Calculated properties

1. MnLi2Br4 (Cmmm): r2SCAN largest spin moment on one atom 4.612 μB
2. Ru2B3 (P63/mmc), Sc_Ru defect, 1 in every 16 substituted: BEEF-vdW density of states within about 0.4 eV of the Fermi level 0.253 states/eV per atom
3. Pt2HfS2Se4 (C2/m), nanosheet, thickness of 2 layers: rev-vdW-DF2 ionization energy 5.50 eV
4. HfZrSe3Te (Pm), neutral Te vacancy (next to 2 Hf and 1 Zr), 24-atom cell, from the pure elements: SCAN+rVV10 (remark: doubtful: it includes the strain energy of another functional's geometry) formation energy 2.93 eV
5. Pd4Pt5Ru(110) surface (P4/mmm), film 5.8 angstroms in thickness: r2SCAN surface energy 2.07 J/m²
6. ZnMg5Cd2Te8 (Amm2): PBEsol formation energy -0.65 eV per atom
7. MnSr2TeO6(100) surface (I4/m), film 5.6 angstroms in thickness: r2SCAN (remark: not the ground state) largest spin moment on one atom 2.445 μB
8. Ti5WC4Si2 (P3m1), neutral V_Si defect (next to 3 Ti and 3 W), 48-atom supercell: HISS density of states within about 0.4 eV of the Fermi level 0.281 states/eV per atom
9. Fe11Si5 (Pm-3m), Bi_Si defect (site 3 of 3), doped with 20% bismuth: LDA density of states within about 0.4 eV of the Fermi level 0.911 states/eV per atom, spin polarisation near the Fermi level 12.58 %, net spin moment of the cell 13.87 μB, largest spin moment on one atom 2.651 μB
10. SnCoCuS4 (Imma), Al_Co defect, 1 in every 4 substituted: PBEsol+DMFT largest lasting moment of a d shell in the paramagnet 0.098 μB, largest instantaneous moment of a d shell 1.295 μB
11. Co6HfZr2Si6 (Fmmm): r²SCAN+rVV10 formation energy -0.76 eV per atom
12. WTa2Si2 (P4/mbm), neutral Ta_W defect, supercell size: 30 atoms, reference: pure elements: HSE06 (remark: doubtful: it includes the strain energy of another functional's geometry) formation energy -0.83 eV